α-Al2O3 [R-3c], C on Al's site next to La on Al's site, charge +2, C1 symmetry, local vibrational mode: the highest of 3 by PBEsol at r2SCAN's lattice (remark: its lab check passed, but had no case like this) => harmonic vibrational frequency 1428 cm^-1
gaseous LaH(OiPr)2, name: hydridodiisopropoxolanthanum by G0W0@ωB97X-D3(BJ)//ωB97X-D3(BJ) (remark: not checked against measurements) => negative of the energy of occupied level 7 relative to vacuum, counted from the highest, degenerate levels grouped 14.5 eV, negative of the energy of occupied level 8 relative to vacuum, counted from the highest, degenerate levels grouped 14.9 eV, negative of the energy of occupied level 9 relative to vacuum, counted from the highest, degenerate levels grouped 15.8 eV, negative of the energy of occupied level 10 relative to vacuum, counted from the highest, degenerate levels grouped 18.6 eV, negative of the energy of occupied level 11 relative to vacuum, counted from the highest, degenerate levels grouped 22.2 eV, negative of the energy of occupied level 12 relative to vacuum, counted from the highest, degenerate levels grouped 23.5 eV
amorphous InGaZnO4 with 6.9 OH/nm², band of the bend of OH bonded to Ga and In (the higher in wavenumber of 2 such; one mode per cell) at the reacting site after the step O-H* + TiCl4 → O-TiCl3* + HCl, slab model with a cell area of 1.2 nm² by rev-vdW-DF2 (remark: such values missed their lab check in r2SCAN+rVV10; one small patch, and a learned potential made the glass; the product may have lower forms) => harmonic frequency 1003 cm^-1
Ni at the Σ5 (310)[001] symmetric tilt grain boundary in fcc Al, one solute atom per 1.01 nm² by DFT-r2SCAN (remark: not checked against measurements; may depend on the cell's size) => energy change on moving the solute from a substitutional site in bulk Al to its most stable site on either fracture surface -0.16 eV